Simulation summary

According to DFT (r2SCAN), the Mg-Ti-Sn compound Mg$_{2}$TiSn in No. 123 has a nearest neighbours (Mg–Mg) of 3.01 Å and a nearest neighbours (Ti–Sn) of 3.01 Å.
According to DFT (r2SCAN), the Fe-Rh-Ir compound Fe$_{2}$Rh$_{3}$Ir$_{4}$ in No. 12 has a nearest neighbours (Fe–Rh) of 2.58 Å, a nearest neighbours (Fe–Ir) of 2.64 Å and a nearest neighbours (Ir–Ir) of 2.65 Å.
According to DFT (r2SCAN), Ca2Rh4Sn3 in Cmce has a nearest neighbours (Rh–Sn) of 2.62 Å and a nearest neighbours (Ca–Rh) of 2.91 Å.
According to r²SCAN+rVV10, the magnesium manganese antimonide Mg$_{5}$MnSb$_{4}$ in No. 156 has a nearest neighbours (Mg–Sb) of 2.79 Å and a nearest neighbours (Mn–Sb) of 2.79 Å.
According to DFT (r2SCAN), the Ba-Ga compound Ba$_{3}$Ga$_{5}$ in No. 63 has a nearest neighbours (Ga–Ga) of 2.64 Å and a nearest neighbours (Ba–Ga) of 3.41 Å.
According to DFT (r2SCAN), the V-Ru-Ir compound V$_{6}$RuIr in No. 38 has a nearest neighbours (V–V) of 2.54 Å, a nearest neighbours (V–Ir) of 2.56 Å and a nearest neighbours (V–Ru) of 2.56 Å.
At the DFT (r2SCAN) level, FrCaH3 in Pm-3m shows a nearest neighbours (Ca–H) of 2.32 Å and a nearest neighbours (Fr–H) of 3.28 Å.
At the DFT (r2SCAN) level, Y$_{6}$Al$_{2}$CN in No. 225 shows a nearest neighbours (Y–N) of 2.41 Å, a nearest neighbours (Y–C) of 2.42 Å and a nearest neighbours (Y–Al) of 3.41 Å.
At the r²SCAN+rVV10 level, the silver hafnium bromide Ag$_{2}$HfBr$_{6}$ in No. 148 shows a nearest neighbours (Hf–Br) of 2.61 Å and a nearest neighbours (Ag–Br) of 2.74 Å.
At the r²SCAN+rVV10 level, the rubidium silver tin telluride Rb$_{2}$Ag$_{2}$SnTe$_{4}$ in No. 42 shows a nearest neighbours (Ag–Te) of 2.78 Å, a nearest neighbours (Sn–Te) of 2.78 Å and a nearest neighbours (Rb–Ag) of 3.64 Å.
According to r²SCAN+rVV10, MnN2O2 in P21/m has a nearest neighbours (N–N) of 1.09 Å and a nearest neighbours (Mn–O) of 1.89 Å.
At the DFT (r2SCAN) level, the V-Cr-Pd compound V$_{5}$Cr$_{4}$Pd in No. 123 shows a nearest neighbours (V–Cr) of 2.51 Å and a nearest neighbours (V–Pd) of 2.69 Å.